r2SCAN ΔSCF on r2SCAN+rVV10 geometries run on bare GaAs(110) surface, Pt atom (bonded to 4 C, and to As of the surface) of intact adsorbed Pt(MeCp)Me3, surface coverage 0.74 nm⁻² (remark: not checked against measurements; partly dissociated, with a bond stretched by over 18%; less sure for a transition metal in a compound) finished: core-level Pt 4f7/2 binding-energy shift (relative to Pt bonded to 8 C in gaseous Pt(MeCp)Me3) = -0.65 eV, initial-state part of the Pt 4f7/2 shift (relative to Pt bonded to 8 C in gaseous Pt(MeCp)Me3) = 0.89 eV, final-state (screening) part of the Pt 4f7/2 shift (relative to Pt bonded to 8 C in gaseous Pt(MeCp)Me3) = -1.54 eV